Computed values

At the r²SCAN+U level, Fe3Al5O12 (space group C2/m, #12) shows a ΔHf of -2.70 eV atom⁻¹.

At the DFT-HSE06 level, Ni8Rh2Sn (space group C2/m) shows a computed band-gap energy of 0.00 eV.

At the DFT-r2SCAN level, Au8Sn3 (space group C2/m) shows an average Bader volume per Au atom of 20.8 Å³ and an average Bader volume per Sn atom of 18.7 Å³.

According to r²SCAN+U+rVV10, Cr2MoO8 (space group Cmm2) has an E_hull of 122 meV per atom and a crystal density of 3.79 g/cm3.

At the r²SCAN+rVV10 level, Sr6IrAu (space group C2/m, #12) shows an imaginary part of the interband dielectric function at 3 eV of 4.0 and an imaginary part of the interband dielectric function at 5 eV of 2.1.

At the r²SCAN+rVV10 level, SrLa5P6 (space group C2/m) shows a second-order elastic constant C46 of 14.9 GPa.

According to DFT-r2SCAN, NiCu (space group P-6m2, #187) has an intraband plasma frequency of 5.70 eV, an RMS Fermi velocity of 4.86 ×10⁵ m/s, a ρ0λ product of 7.58 ×10⁻¹⁶ Ω m², a smallest intraband plasma frequency of 5.06 eV, a Drude plasma energy (maximum over directions) of 6.00 eV and a ρ0λ along the best axis of 6.66 ×10⁻¹⁶ Ω m².

According to DFT-r2SCAN, CaCu2GeSi (space group I4mm, #107) has a Ca 3d projected DOS at the Fermi level (states/eV per Ca atom) of 0.23, a Cu 3d projected DOS at the Fermi level (states/eV per Cu atom) of 0.12, a Ge 4s projected DOS at the Fermi level (states/eV per Ge atom) of 0.036, a Ge 4p projected DOS at the Fermi level (states/eV per Ge atom) of 0.40 and a Si 3p projected DOS at the Fermi level (states/eV per Si atom) of 0.35.

At the DFT-r2SCAN level, Rh3CuZn4 (space group I4/mmm, #139) shows an EFG tensor eigenvalue Vzz for Cu of -0.72 ×10²¹ V/m², a Cu-site field-gradient asymmetry parameter of 0.00, an absolute value of the nuclear quadrupole coupling constant of copper of 3.84 MHz, a highest ν_NQR(Cu) of 1.92 MHz, an EFG tensor eigenvalue Vzz for Zn of -1.41 ×10²¹ V/m² and a Zn-site field-gradient asymmetry parameter of 0.55.

At the r²SCAN+rVV10 level, Cu2PuS3 (space group P21/m, #11) shows a copper 3d occupation number per atom of 9.7, a copper 3d band centre (filled states only, Fermi level at zero) of -2.44 eV, a plutonium 6d occupation number per atom of 2.5, a plutonium 5f occupation number per atom of 5.2, a plutonium 5f band centre (filled states only, Fermi level at zero) of -1.56 eV and a sulfur 3p occupation number per atom of 4.6.

At the r²SCAN+rVV10 level, Na3Li2Br3Cl2 (space group I4/mmm) shows an atomic volume of 23.8 Å³ per atom.

According to DFT-r2SCAN, KPuO4 (space group C2/c, #15) has a Pu-projected spin moment magnitude from a calculation with spin-orbit coupling of 0.89 Bohr magnetons.

According to r²SCAN+U+rVV10 shifted to the HSE06 gap, Rb2VI4Br2 (space group C2/m, #12) has a zero-frequency electronic refractive index of 2.47, an electronic part of the relative permittivity (εel) of 6.09, an index of refraction at 589 nm of 1.73, a long-wavelength birefringence of 0.445, a birefringence at a wavelength of 589 nm of 0.771 and a direct absorption edge (α = 1 μm⁻¹) of 1.09 eV.

At the r²SCAN+rVV10 shifted to the HSE06 gap level, CeTeCl (space group P4/nmm, #129) shows an index of refraction at 589 nm for light polarized perpendicular to the c-axis of 3.11 and a RI at 589 nm (along c) of 2.92.

According to DFT-HSE06, YCu3(OH)6Cl3 (space group P-3m1, #164) has a computed band-gap energy of 3.97 eV.

According to DFT-r2SCAN, HfFeSi2 (space group Pnma, #62) has a ρλ along the worst axis of 197 ×10⁻¹⁶ Ω m².